Computed values

first transition state in the aqueous cleavage of the Si-O bond of SiF3-OSi(OH)3 (a cluster model of SiO2) by HF with H3PO4, 3 further explicit waters, etchant at 1 mol/L, its parts already together, associative path; at this point: Si-F forms and H transfer
functional: ωB97M-V/SMD//B3LYP-D4
Wiberg bond order (WBO) of the silicon–oxygen bond to the leaving group: 0.76
intrinsic atomic orbital (IAO) charge on the Si center: 2.10 e
partial charge on the leaving oxygen from intrinsic atomic orbital analysis: -1.02 e
Wiberg index of the developing Si···F bond: 0.16

a-Al₂O₃ (7.2 OH/nm²), reaction Mo(PhEt)2 → Mo(PhEt)* + PhEt (Mo(PhEt)2 = bis(ethylbenzene)molybdenum), 2.22 nm² cell, gas at 10 Pa
functional: transition-state theory on optB88-vdW//r²SCAN+rVV10
remark: r2SCAN+rVV10 missed its lab check on sticking probabilities; a lower path may exist; one patch of a glass that a learned potential made; other bonds change too; the saddle may be that of another motion; the slab has a lower form; with estimated vibrations
log10(net TOF / s⁻¹) at 150 °C, without competing reactions: -13.7
log10(net TOF / s⁻¹) at 250 °C, without competing reactions: -10.9
log10(net TOF / s⁻¹) at 350 °C, without competing reactions: -9.5
log10(net TOF / s⁻¹) at 450 °C, without competing reactions: -8.4

junction of two fcc Ir(111) electrodes with 3.5 F atoms per nm² between them, listed from the bottom up, close-packed rows parallel, the two leads aligned
functional: r²SCAN
remark: this method missed its lab check; an idealized interface; it has moments that may be an artifact
smallest work of separation among the possible fracture planes: 3.77 J m-2

amorphous oxide of In and Zn in the atomic ratio 1:3, Zn atom (bonded to 4 O; to 5 O without the defect; 2.11 Å from the defect) at an O vacancy holding two H (charge +2; as one H on metal and a hydroxyl; the missing O was bonded to 2 In and 2 Zn; nearest metals Zn at 1.8 Å, Zn at 2.3 Å, In at 2.5 Å, In at 2.6 Å and Zn at 2.8 Å)
functional: LAK on r²SCAN geometries
remark: such values missed their lab check; a learned potential made the glass
⁶⁷Zn quadrupolar coupling constant C_Q: 36.3 MHz

a-InGaZnO₄ model prepared by cooling at 3 K/ps, O atom (bonded to 1 In and 2 Ga; 2.62 Å from the defect) at an O vacancy holding one H (charge -1; as H on metal; the missing O was bonded to 3 In; nearest metals In at 1.9 Å, In at 1.9 Å, In at 2.0 Å, Zn at 2.9 Å and Ga at 3.5 Å)
functional: r²SCAN
remark: not checked against measurements; a learned potential made the glass; metals trap two of the electrons, and in HSE06 such forms are almost never as stable as charge +1; includes a lasting rearrangement of the glass; without the cell's charged background, about 0.2 eV higher per unit of positive charge; with the core hole its sign may differ
O 1s BE shift (initial state only) vs. mean O BE of the defect-free film: 0.23 eV
initial-state oxygen 1s core-electron binding energy minus that of the same atom without the defect: -0.36 eV

W–O bond cleavage in WO₂(OH)-OWO₂OH (a cluster model of WO₃) by F⁻ in aqueous solution, 3 further explicit waters, etchant at 1 mol/L, a path on which the metal first binds the new group
functional: ωB97M-V/SMD//B3LYP-D4
remark: this method missed its lab check; the metal has fewer neighbors than in many solids, so may react far more easily than its film; the metal may hold too few waters; ωB97M-V's barriers on metals are below measured ones; forms with a further bridge, which can be much lower, were left out
Gibbs energy of activation at 25 °C taken as the largest increase from the reactants or any preceding minimum: 38.9 kJ mol⁻¹
log10(k_Eyring/s⁻¹) per bond at 25 °C with 1 mol/L etchant: 6.0

Si–Si oxidation by HO₂⁻(aq) in silicon modeled as the SiHF₂-SiH₃ cluster, 3 further explicit waters, etchant at 1 mol/L, multistep oxidation
functional: r²SCAN-D4/SMD//B3LYP-D4
remark: this method missed its lab check; the change with temperature is unreliable; another path, with a much lower barrier, may be taken instead
log10(k_Eyring/s⁻¹) per bond at 80 °C with 1 mol/L etchant: 8.2

Si interstitial within a freestanding 2H-WS₂ monolayer
functional: HSE
remark: the same atoms are lower as another defect; not checked against measurements
binding energy of the free neutral atom to the sheet (positive if bound): -0.60 eV

the gas-phase silylation AlF3 + SiH4 → Al(SiH3)F2 + HF
functional: PW6B95-D3(BJ)//ωB97X-D3(BJ)
remark: not checked against measurements; the saddle lies below the separated products
ΔH‡(298 K) relative to separated reactants on the singlet surface: 152.3 kJ mol⁻¹

As substituting for Si at the coincidence interface of C54 TiSi2(001) with bcc Ta(110), substituting on the most compressed Si site, one solute atom per 1.18 nm², matched at 6:15 surface cells, rotated by 10.7°, Ta strained by 1.6% and 0.2%, with a the shortest axis and c the longest
functional: r²SCAN
remark: not checked against measurements; an idealized interface, with no sites tried inside the Ta
bulk-to-segregation-site energy difference for the solute, substitutional in bulk TiSi₂ as reference (negative = exothermic segregation): 0.32 eV

a-In–Ga–Zn–O with cation ratio In:Ga:Zn = 1:3:6, Zn atom (bonded to 4 O; 3.69 Å from the defect) at an O vacancy holding two H (charge +2; as one H on metal and a hydroxyl; the missing O was bonded to 1 In, 1 Ga and 2 Zn; nearest metals Ga at 1.9 Å, Zn at 2.0 Å, Zn at 2.2 Å, In at 3.1 Å and Ga at 3.5 Å)
functional: LAK on r²SCAN geometries
remark: such values missed their lab check; a learned potential made the glass
⁶⁷Zn quadrupolar coupling constant C_Q: 18.5 MHz

NiF₂ (110) surface, reaction Ni* + 2 F* + 2 CH4(g) → Ni vacancy + Ni(CH3)2(g) + 2 HF(g) at a top Ni atom (originally bonded to 5 F), 1.20 nm² cell
functional: RPBE//r²SCAN+rVV10
remark: r2SCAN+rVV10 missed its lab check on which materials etch; another spin state is close in energy
overall reaction energy per removed atom: 4.70 eV